{"compound": "a-HfO2 with a surface OH coverage of 6.7 per nm²", "system": "inhibitor layer of dichlorodimethylsilane (bound by SiMe2Cl2 + H* → SiC2H6Cl* + HCl), 1.19 nm² surface unit cell, packing density 0.8 molecules/nm²", "method": "r2SCAN+rVV10", "remark": "one patch of a glass that a learned potential made", "mean interatomic distance of the Si-O bonds to the surface [Å]": 1.61, "mean Bader charge of the largest adsorbed fragment of a molecule [e]": 0.83, "change in the cell's dipole moment from the uninhibited surface (positive if its positive end points outward) [e Å]": -0.24}
{"compound": "a-Al2O3 with a surface OH coverage of 7.2 per nm²", "system": "full inhibitor layer of trimethoxy(phenyl)silane (bound by SiPh(OMe)3 + H* → SiC8H11O2* + CH4O), 1.11 nm² surface unit cell, packing density 1.8 molecules/nm²", "method": "r2SCAN+rVV10", "remark": "one patch of a glass that a learned potential made; sensitive to the site; the full layer is bonded otherwise than a lone molecule; the slab has a lower form", "mean interatomic distance of the Si-O bonds to the surface [Å]": 1.59, "mean Bader charge of the largest adsorbed fragment of a molecule [e]": 0.83, "change in the cell's dipole moment from the uninhibited surface (positive if its positive end points outward) [e Å]": -0.03}